r²SCAN predicts that NaBiMo2O6 [Fm-3m] has a mean atomic volume of 12.3 A^3/atom. r²SCAN, harmonic predicts that Sc3SnB [Pm-3m] has a min. optical phonon freq. at Γ (DFT-r2SCAN, neg. if imag.) of 126 cm^-1, a frequency of the top phonon branch at Γ at the r2SCAN level, ignoring LO-TO splitting of 485 cm^-1, a softest cell-doubling zone-boundary phonon in r2SCAN (imaginary frequencies given as negative) of 79 cm^-1, a max. imag. phonon freq. (r2SCAN, listed as negative, 0 if none) of 0 cm^-1, an upper limit of the r2SCAN phonon spectrum of 580 cm^-1 and an average phonon frequency (r2SCAN) of 246 cm^-1.